DFT results

revPBE gives V2TaTiC4 (C2/m) a theoretical energy band gap of 0.00 eV.